Computed values

crystal  space group  theory  result
SrPdAl  Pbcm  r2SCAN  shear modulus 24.8 GPa; Young's modulus 64.7 GPa; Poisson ratio 0.31; density 5.30 g/cm³; hydrostatic bulk modulus 52.9 GPa; universal anisotropy index 1.6
C11H20AuClN4O  P-1  r²SCAN+rVV10  electrons per atom (filled shells, N 2p) 3.0; band centre from the valence band top (filled shells, N 2p) -5.72 eV; electrons per atom (filled shells, H 1s) 0.7; band centre from the valence band top (filled shells, H 1s) -5.75 eV; electrons per atom (filled shells, Au 5d) 9.5; band centre from the valence band top (filled shells, Au 5d) -2.25 eV
BaMg2FeH8  P-3m1  HSE06  calculated least direct gap 3.64 eV; calculated band gap with spin-orbit coupling 3.52 eV
Ti5Si2Te2  Cmce  r2SCAN  unscreened plasma energy of free electrons 1.23 eV; least unscreened plasma energy over polarisations 1.08 eV; lowest plasmon 18.69 eV; plasmonic quality −ε1/ε2 at 633 nm 0.02; sunlight absorbed by an opaque piece 46 %; daylight through a 10 nm film 33 %
CaMg2Ge2  P4/nmm  r2SCAN  wavelength (dip in reflectance) 720 nm; reflectance (dip in reflectance) 33 %
Cr2IrAl2B2  Cmmm  r2SCAN  absorption of a small sphere in water (400 to 700 nm) 12 μm²/μm³; absorption of a small sphere in water (700 to 1350 nm) 4.1 μm²/μm³
Ba2CuAu2  C2/m  r2SCAN  colour CIELAB (L*) 76; colour CIELAB (a*) 1; colour CIELAB (b*) 10; colour CIELAB (C*) 10
calcium hafnium oxide  Imma  r2SCAN  electrons per atom (filled shells, Hf 5d) 1.8; band centre from the valence band top (filled shells, Hf 5d) -2.86 eV; electrons per atom (filled shells, O 2p) 5.1; band centre from the valence band top (filled shells, O 2p) -1.78 eV